Calculated properties

[RPBE + transition-state theory with r2SCAN vibrations] Al3Zr (I4/mmm), tI16 (D0_23) structure, exact stoichiometry (remark: the same calculation in r2SCAN missed its lab check on diffusion in compounds; a lower path may exist): E_a(Al, ⊥ c, 300 °C) for net transport, non-tracer = 2.34 eV, log10 D of Al (D in cm²/s, net transport, not tracer) at 100 °C, perpendicular to the c axis = -33.5, log10 D of Al (D in cm²/s, net transport, not tracer) at 300 °C, perpendicular to the c axis = -22.4, log10 D of Al (D in cm²/s, net transport, not tracer) at 400 °C, perpendicular to the c axis = -19.4
[transition-state theory on optB88-vdW//r2SCAN+rVV10 (no better than guessing on published processes)] clean Cu(111) vs. SiOCH modelled as methylated a-SiO2 with 2.8 Si-CH3/nm² and 1.4 OH/nm², initial uptake of SiH2I2 after the inhibitor butanethiol (100 Pa; a layer with a one-molecule gap in each cell wherever it stays), precursor partial pressure 10 Pa (remark: r2SCAN+rVV10 missed its lab check on sticking probabilities; first steps on ideal surfaces, not a film's selectivity; one patch of a glass that a learned potential made; the limits are for a further step that takes 1 s or no time; the slab may have a lower form; this approach missed its lab check on selectivity): lower bound on log10(r_uptake on Cu(111) / r_uptake on SiOCH) at 250 °C = -5.9, log10(uptake rate on Cu(111) / uptake rate on SiOCH) at 250 °C, upper limit = 7.1
[r2SCAN meta-GGA] amorphous Ga-Zn oxide (Ga:Zn = 1:1), Ga atom (bonded to 5 O; 3.48 Å from the defect) at an O vacancy holding one H (charge +1; as H on metal; the missing O was bonded to 3 Ga; nearest metals Ga at 1.7 Å, Ga at 2.0 Å, Ga at 2.7 Å, Zn at 3.2 Å and Zn at 3.2 Å) (remark: such values missed their lab check; a learned potential made the glass): ⁷¹Ga C_Q = 22.3 MHz, quadrupole asymmetry parameter η = 0.25
[HISS + one-dimensional multiphonon theory with HSE06 coupling] zinc-blende GaAs (F-43m), Re on the Ga site (ReGa), spin magnetic moments of 1 and 0 μB in charge states +1 and 0, respectively (remark: from an extrapolated curve; other routes probably dominate; such values missed their lab check badly, and real capture can be far faster): hole capture cross-section σ_p at 300 K via direct multiphonon emission, defect charge q = 0 before capture = 1.9e-20 cm²
[HSE06 ΔSCF on r2SCAN+rVV10 geometries] pristine monoclinic HfO2(-111), C atom (in C2H6N; bonded to 3 H and N; C-N 1.45 Å) of reacted SiMe2(NMe2)2 (split into C4H12NSi (on Hf and O) and C2H6N (on Hf)), adsorbed at a surface density of 0.76 × 10¹⁴ per cm² (remark: not checked against measurements; other products may be lower): change in C 1s binding energy from that of C bonded to one N and 3 H in bis(dimethylamino)dimethylsilane vapour = -0.58 eV
[RPBE on r2SCAN geometries] NiSi (Pnma), neutral Si vacancy (VSi) (remark: not checked against measurements): formation energy relative to bulk Si = 1.49 eV
[HSE06 hybrid DFT] B-substituted wurtzite Al0.75Sc0.25N (12.5% cation-site substitution), zero stress, one Al30Sc12B6N48 special quasirandom structure (SQS): open-circuit LA velocity along c, v_L^D = 9.33 km s⁻¹
[r2SCAN meta-GGA] 2H-WSe2 (P6_3/mmc), P on the Se site next to a Se vacancy (PSe–VSe), polytype 2H, measured unit-cell dimensions, charge q = -1: QTAIM charge of a single Se atom 3.8 Å away from the defect centre = -0.55 e, QTAIM charge of a single W atom 3.8 Å away from the defect centre = 1.05 e, avg. Bader charge (2 Se sites, 4.2 Å from defect center) = -0.57 e, avg. Bader charge (2 Se sites, 4.3 Å from defect center) = -0.55 e, QTAIM charge of a single Se atom 4.8 Å away from the defect centre = -0.57 e, QTAIM charge of a single Se atom 4.9 Å away from the defect centre = -0.56 e
[harmonic transition-state theory on optB88-vdW//rev-vdW-DF2] SiHF3* → SiF3* + H* on Si/Ti-terminated Ti5Si3(0001) (remark: the same calculation in rev-vdW-DF2 missed its lab check on barriers; the program warned about an electronic state; the barrier may be too low, as DFT didn't follow the whole path; it probably has a faster way to split): lg(k_fwd/s⁻¹) at 200 °C = 10.6, lg(k_fwd/s⁻¹) at 300 °C = 11.1, lg(k_fwd/s⁻¹) at 400 °C = 11.5, log10 of the reverse reaction rate per site in s⁻¹ at unit coverages and 300 °C = 1.5, log10 of the reactive sticking coefficient at 300 °C = 0.0
[r2SCAN + Landauer transport] the asymmetric 27.8° grain boundary (2 -8 7)/(-10 4 1) (Σ13) in L12 Al3Lu (remark: this method missed its lab check on pure metals' clean boundaries; a lower structure may exist): resistance-area product = 1.82 fΩ m², mean electron reflectivity seen from the (2 -8 7) grain = 50.4 %, mean electron reflectivity seen from the (-10 4 1) grain = 51.4 %, Landauer conductance per unit cross-sectional area = 0.2804 ×10¹⁵ S/m²
[r2SCAN meta-GGA] amorphous In-Ga-Zn oxide (In:Ga:Zn = 2:3:1), O atom (bonded to 1 In and 2 Ga; 1.77 Å from the defect) at interstitial H (charge -1; as a hydroxyl; nearest metals Ga at 2.4 Å, In at 2.6 Å, Ga at 2.6 Å, In at 3.0 Å and Zn at 3.1 Å) (remark: such values missed their lab check; a learned potential made the glass; metals trap two of the electrons, and in HSE06 such forms are almost never as stable as charge +1): ¹⁷O quadrupolar coupling constant C_Q = -3.27 MHz, quadrupole asymmetry parameter η = 0.83
[r2SCAN+rVV10] substrate-free alpha-Al2O3 film (R-3c corundum) with (11-20) orientation and 6 layers of cations, planes indexed in a 4.8 × 4.8 × 13.0 Å lattice, strained by +2% along both in-plane axes, bare surfaces (remark: not checked against measurements): average bond length of 2-fold coordinated surface O = 1.73 angstrom, Bader partial charge averaged over surface oxygen atoms bridging 2 cations = -1.62 e, average bond length of 3-fold coordinated surface O = 1.86 angstrom, Bader partial charge averaged over surface oxygen atoms bridging 3 cations = -1.65 e, average bond length of 4-fold coordinated surface O = 1.99 angstrom, Bader partial charge averaged over surface oxygen atoms bridging 4 cations = -1.68 e
[RPBE on rescaled r2SCAN geometries] CoSi2 (Fm-3m), isolated 1.84 nm thick (111) slab, 18-atomic-layer slab, Si-terminated on both sides, unrelaxed spacing of 0.77 Å to the subsurface Co layer, ordered O adlayer of 8.2 atoms/nm² on the top surface (remark: this method missed its lab check on elements' work functions): average work function of the top and bottom surfaces = 5.91 eV
[transition-state theory on rev-vdW-DF2//r2SCAN+rVV10] amorphous SiO2 surface with an OH density of 4.1 nm⁻², Hf(NO3)4 adsorbed on a full inhibitor layer of acetic acid (bound by AcOH + OH* → C2H3O2* + H2O; 3.4 per nm²), less one molecule per cell,, simulation cell cross-section 1.45 nm² (remark: not checked against measurements; one patch of a glass that a learned potential made; the slab has a lower form; with estimated vibrations): Arrhenius activation energy for molecular desorption (250 °C) = 1.19 eV, log10 of the rate constant for non-dissociative desorption in s⁻¹ at 150 °C = 5.7, log10 of the rate constant for non-dissociative desorption in s⁻¹ at 250 °C = 8.4, log10 of the rate constant for non-dissociative desorption in s⁻¹ at 350 °C = 10.3
[r2SCAN+rVV10//rev-vdW-DF2] Ti(NH3)I* → Ti(NH3)* + I* on N/Ti-terminated TiN(100) (remark: this method puts whole depositions too far uphill): ΔE_rxn (species adsorbed separately) = 1.23 eV
[LC-ωPBE-D3(BJ)/SMD//B3LYP-D4] the aqueous cleavage of the Si-Ge bond of SiH(GeH3)F-GeH3 (a cluster model of SiGe) by HF2⁻, 3 further explicit waters, etchant at 1 mol/L, associative path (remark: this method missed its lab check; rough, as its top isn't a saddle; B3LYP-D4 and ωB97M-V disagree, so the saddle may be misplaced; ωB97M-V's barriers for Ge and SiGe are far above those from measured etch rates): Gibbs free energy barrier at 25 °C (largest rise from the reactants or any preceding minimum) = 77.2 kJ/mol, per-bond log10 TST rate (rate in s⁻¹) for 1 M etchant at T = 25 °C = -0.7